At the derived from AMSET without the carriers' screening of phonons (r2SCAN's bands fitted to HSE06's, with spin-orbit coupling), and from the phonons' Boltzmann equation (r2SCAN+rVV10) level, CuTeSeI (P21/c) (temperature: 300) shows a peak p-type ZT at 600 K with the lattice thermal conductivity scaled from 300 K of 0.81. According to derived from AMSET without the carriers' screening of phonons (r2SCAN's bands fitted to HSE06's, with spin-orbit coupling), and from the phonons' Boltzmann equation (r2SCAN), Cu3 Ga1 Hg1 Si1 Te8 Zn2 (P222) has a peak p-type ZT at 600 K with the lattice thermal conductivity scaled from 300 K of 0.52. According to derived from AMSET without the carriers' screening of phonons (r2SCAN's bands fitted to HSE06's, with spin-orbit coupling), and from the phonons' Boltzmann equation (r2SCAN), Cu2 Ge1 S3 Te1 Zn1 (Cm) has a peak p-type ZT at 600 K with the lattice thermal conductivity scaled from 300 K of 0.36. According to derived from AMSET without the carriers' screening of phonons (r2SCAN's bands fitted to HSE06's, with spin-orbit coupling), and from the phonons' Boltzmann equation (r2SCAN), Au3 Cu3 Nb2 Se8 (R3m) (temperature: 600, bands: hse06, carriers: holes, doping: 19) has a peak p-type ZT at 600 K with the lattice thermal conductivity scaled from 300 K of 2.77. At the derived from AMSET without the carriers' screening of phonons (r2SCAN's bands fitted to HSE06's, with spin-orbit coupling), and from the phonons' Boltzmann equation (r2SCAN+rVV10) level, Ag2 Ge1 Te3 (Cmc2₁) (temperature: 300) shows a peak p-type ZT at 600 K with the lattice thermal conductivity scaled from 300 K of 1.79. According to derived from AMSET without the carriers' screening of phonons (r2SCAN's bands fitted to HSE06's, with spin-orbit coupling), and from the phonons' Boltzmann equation (r2SCAN), Ag2 Mg1 Si1 Te4 (I4̄2m) (temperature: 300) has a peak p-type ZT at 600 K with the lattice thermal conductivity scaled from 300 K of 0.78. At the derived from AMSET without the carriers' screening of phonons (r2SCAN's bands fitted to HSE06's, with spin-orbit coupling), and from the phonons' Boltzmann equation (r2SCAN+rVV10) level, CaCd2Sb2 (P-3m1) (temperature: 300) shows a peak p-type ZT at 600 K with the lattice thermal conductivity scaled from 300 K of 0.63. At the derived from AMSET without the carriers' screening of phonons (r2SCAN's bands fitted to HSE06's, with spin-orbit coupling), and from the phonons' Boltzmann equation (r2SCAN) level, Ge1 Na2 Sn4 Zn1 (Cc) (temperature: 600, bands: hse06, carriers: holes, doping: 19) shows a peak p-type ZT at 600 K with the lattice thermal conductivity scaled from 300 K of 1.71.